Computed values

When monoclinic Ga3B3N5As in Cm is calculated with DFT-PBEsol, the ⟨d⟩ from the Ga site to its 3 NNs is 1.902 Å.
When monoclinic GaB3N3P in Cm is calculated with PBE+D3(BJ), the ⟨d⟩ from the Ga site to its 3 NNs is 1.816 Å.
When hexagonal WGa2 in P63/mmc is calculated with DFT-PBEsol (remark: doubtful), the ⟨d⟩ from the Ga site to its 3 NNs is 2.422 Å.